Simulation summary

r²SCAN+rVV10 predicts that BeC2 (P42/mnm) has an a-axis lattice constant of 3.354 Å, a unit cell dimension c of 5.129 Å, a ρ of 1.902 g/cm³, a mean nearest-neighbour distance of 1.414 Å and an average distance between Be and its 2 nearest neighbours of 1.748 Å. r2SCAN predicts that Ta2TiCo9 (P-3m1) (-3% biaxial strain in the (0001) plane) has an a-axis lattice constant of 4.913 Å, a unit cell dimension c of 6.299 Å, a ρ of 11.86 g/cm³, a mean nearest-neighbour distance of 2.449 Å, a min. Co–1NN distance of 2.440 Å and a maximum distance from Co to its first-shell neighbors of 2.563 Å.